We ran r²SCAN+rVV10 on C11H10Cl2CuIN2S2 [P-1] and found that its field gradient Vzz (Cu) is -3.76 ×10²¹ V/m², its field gradient's asymmetry (Cu) is 0.77, its quadrupole coupling size (Cu) is 20.0 MHz, its highest NQR line (Cu) is 10.9 MHz, its field gradient Vzz (I) is 27.0 ×10²¹ V/m² and its field gradient's asymmetry (I) is 0.45.
We ran r2SCAN on Sc4Co5Al [P4/mmm] and found that its field gradient Vzz (Al) is -0.73 ×10²¹ V/m², its field gradient's asymmetry (Al) is 0.00, its quadrupole coupling size (Al) is 2.59 MHz and its highest NQR line (Al) is 0.776 MHz.
We ran r²SCAN+rVV10 on Pd4SnTe5 [C2/m] and found that its field gradient Vzz (Sn) is -9.00 ×10²¹ V/m² and its field gradient's asymmetry (Sn) is 0.64.
When SrAg2InF8 [P-1] is calculated with r2SCAN, the field gradient Vzz (In) is 12.6 ×10²¹ V/m², the field gradient's asymmetry (In) is 0.33, the quadrupole coupling size (In) is 235 MHz and the highest NQR line (In) is 38.7 MHz.
When Ni3ZnGa3 [R-3m] is calculated with r2SCAN, the field gradient Vzz (Ni) is 1.76 ×10²¹ V/m², the field gradient's asymmetry (Ni) is 0.89, the quadrupole coupling size (Ni) is 6.91 MHz, the highest NQR line (Ni) is 3.88 MHz, the field gradient Vzz (Zn) is 6.22 ×10²¹ V/m² and the field gradient's asymmetry (Zn) is 0.00.
When HfTi3In2C2 [P3m1] is calculated with r2SCAN, the field gradient Vzz (Hf) is 15.0 ×10²¹ V/m², the field gradient's asymmetry (Hf) is 0.00, the quadrupole coupling size (Hf) is 1225 MHz and the highest NQR line (Hf) is 263 MHz.
When Bi2CdCoO6 [P1] is calculated with r²SCAN+U, the field gradient Vzz (Cd) is 5.19 ×10²¹ V/m², the field gradient's asymmetry (Cd) is 0.04, the field gradient Vzz (Co) is 10.0 ×10²¹ V/m², the field gradient's asymmetry (Co) is 0.31, the quadrupole coupling size (Co) is 102 MHz and the highest NQR line (Co) is 21.6 MHz.
We ran r2SCAN on CaScIO6 [P-31c] and found that its field gradient Vzz (O) is 13.6 ×10²¹ V/m², its field gradient's asymmetry (O) is 0.16, its quadrupole coupling size (O) is 8.44 MHz and its highest NQR line (O) is 2.52 MHz.
We ran r2SCAN on Ti4Zn3Ga [Pmmm] and found that its field gradient Vzz (Ga) is -6.77 ×10²¹ V/m², its field gradient's asymmetry (Ga) is 0.03, its quadrupole coupling size (Ga) is 28.0 MHz and its highest NQR line (Ga) is 14.0 MHz.
We ran r2SCAN on skutterudite SrOs4Sb12 and found that its field gradient Vzz (Sr) is 0.00 ×10²¹ V/m², its field gradient Vzz (Sb) is -21.5 ×10²¹ V/m², its field gradient's asymmetry (Sb) is 0.43, its quadrupole coupling size (Sb) is 282 MHz and its highest NQR line (Sb) is 81.8 MHz.
We ran r2SCAN on Ca3Zn8Ga [R3m] and found that its field gradient Vzz (Ga) is -1.62 ×10²¹ V/m², its field gradient's asymmetry (Ga) is 0.00, its quadrupole coupling size (Ga) is 6.71 MHz and its highest NQR line (Ga) is 3.35 MHz.
When PdAg4Au4 [I4/mmm] is calculated with r2SCAN, the field gradient Vzz (Pd) is 1.63 ×10²¹ V/m², the field gradient's asymmetry (Pd) is 0.00, the quadrupole coupling size (Pd) is 26.1 MHz, the highest NQR line (Pd) is 7.82 MHz, the field gradient Vzz (Ag) is -1.28 ×10²¹ V/m² and the field gradient's asymmetry (Ag) is 0.38.
We ran r²SCAN+rVV10 on Zn2BeCl6 [C2/c] and found that its field gradient Vzz (Zn) is 2.23 ×10²¹ V/m², its field gradient's asymmetry (Zn) is 0.76, its quadrupole coupling size (Zn) is 6.58 MHz, its highest NQR line (Zn) is 1.81 MHz, its field gradient Vzz (Be) is 0.023 ×10²¹ V/m² and its field gradient's asymmetry (Be) is 0.93.
We ran r2SCAN on Y2Pt3AuSn4 [P-4m2] and found that its field gradient Vzz (Y) is 2.66 ×10²¹ V/m² and its field gradient's asymmetry (Y) is 0.31.
We ran r2SCAN on Mg2MnRuAs2 [Ibam] and found that its field gradient Vzz (Mg) is -1.66 ×10²¹ V/m², its field gradient's asymmetry (Mg) is 0.11, its quadrupole coupling size (Mg) is 7.96 MHz, its highest NQR line (Mg) is 2.38 MHz, its field gradient Vzz (Mn) is -3.06 ×10²¹ V/m² and its field gradient's asymmetry (Mn) is 0.79.
We ran r2SCAN on Mg2Ni3Cu [R-3m] and found that its field gradient Vzz (Mg) is -0.21 ×10²¹ V/m², its field gradient's asymmetry (Mg) is 0.00, its quadrupole coupling size (Mg) is 0.994 MHz, its highest NQR line (Mg) is 0.298 MHz, its field gradient Vzz (Ni) is -3.65 ×10²¹ V/m² and its field gradient's asymmetry (Ni) is 0.80.